Computed values

MgZnO2 (Pmc21) with 6.25% of the Zn sites occupied by Ta (1.3×10²¹ cm⁻³), ordered alloy, periodic array of neutral dopants, at the undoped r2SCAN lattice, third-lowest competing form, site symmetry m by DFT-r2SCAN (remark: not checked against measurements) -> energy relative to the preferred form with site symmetry m 0.30 eV, mean nearest-neighbor distance of Ta 2.014 Å, shortest nearest-neighbor distance of Ta 1.914 Å, longest nearest-neighbor distance of Ta 2.157 Å, displacement of Ta from the lattice site 0.33 Å, magnetic moment per dopant 1 μB
Zn-substituted AlSb (F-43m, Al-site dopant fraction 6.25%, dopant concentration 1.1×10²¹ cm⁻³), ordered neutral dopants, r2SCAN+rVV10 lattice parameters of the pristine host, spin-orbit coupling neglected by HSE06 on r²SCAN geometries (remark: this method missed its lab check) -> calculated change in the band gap (undoped host with as many holes in jellium) 0.010 eV, optical effective mass (undoped host with as many holes in jellium) 0.437 m_e, unscreened plasma energy (undoped host with as many holes in jellium) 1.84 eV
elementary step HCOOH* + iPr-amd* → HCOO* + HiPr-amd* over Co(0001), HiPr-amd: N,N'-diisopropylacetamidine, iPr-amd: N,N'-diisopropylacetamidinate by RPBE//rev-vdW-DF2 (remark: not checked against measurements) -> reaction energy (each species adsorbed separately) -0.05 eV
surface-fluorinated rutile-type SnO2(110) with an areal F density of 9.3 nm⁻², reaction Sn* + 4 F* + DME(g) → Sn vacancy + SnF4(DME)(g) (DME = 1,2-dimethoxyethane) at a top Sn atom (originally bonded to 5 O and 1 F), cell area 1.29 nm² by HSE06-D3(BJ)//r²SCAN+rVV10 (remark: not checked against measurements; sensitive to the slab's thickness) -> overall reaction energy per atom removed 4.37 eV